{"compound": "Co3V2", "space_group": "I4/mmm", "system": "4 GPa", "method": "r2SCAN meta-GGA", "magnetization M [μB per atom]": 0.4}
{"compound": "RhPdZnAl", "space_group": "P4mm", "system": "+1.5% uniaxial strain along [110]", "method": "DFT (PBEsol)", "mean atomic volume [Å³/atom]": 14}
{"compound": "Ag3NbS2SeTe", "space_group": "Cm", "method": "PET-OMat-S (machine-learned potential)", "mean atomic volume [Å³/atom]": 30}
{"compound": "CGaNb2", "space_group": "R3m", "method": "r2SCAN meta-GGA", "phonon contribution to the basal-plane electrical resistivity at room temperature [μΩ-cm]": 14.92, "ρph(300 K) along c [μΩ-cm]": 76.73, "λ": 0.429, "electronic mean free path ℓ at room temperature [nm]": 6.899}
{"compound": "Au4ScY3", "space_group": "P4/mmm", "method": "PET-OMat-S (machine-learned potential)", "minimum optical phonon frequency ω_min at the Γ point (imaginary modes negative) [1/cm]": 34.87}
{"compound": "Br5Na2Tl3", "space_group": "C2/m", "method": "DFT (PBEsol)", "bulk modulus B [GPa]": 19}
{"compound": "BGaTi", "space_group": "P-6m2", "system": "(0001) biaxial strain, ε∥ = +1%, ε⊥ = 0", "method": "MACE-MPA-0 (machine-learned potential)", "energy difference ΔE with respect to the unstrained lattice [meV atom⁻¹]": 4.089, "average of the two in-plane principal stresses (tension taken as positive) [GPa]": 5.112}
{"compound": "ordered NbSi0.75Ge0.25S", "space_group": "I-42m", "method": "r²SCAN+D3(BJ)", "density of states within about 0.4 eV of the Fermi energy [states/eV per atom]": 0.428}
{"compound": "TiBiTe2", "space_group": "P-6m2", "method": "DFT-LDA", "mean atomic volume [Å³/atom]": 27}
{"compound": "As2CuPdSr2", "space_group": "P-6m2", "method": "r2SCAN meta-GGA", "lattice parameter a [Å]": 4.261, "lattice parameter c [Å]": 8.804, "density [g cm⁻³]": 5.938, "nearest-neighbor distance averaged over all atoms [Å]": 2.739}
{"compound": "Ga2PAs", "space_group": "Pmc21", "method": "GAM", "mean atomic volume [Å³/atom]": 23}
{"compound": "BS3Y", "space_group": "C2/m", "system": "(001) biaxial strain, ε∥ = +2.25%, ε⊥ = 0", "method": "vdW-DF2", "computed energy gap [eV]": 1.7}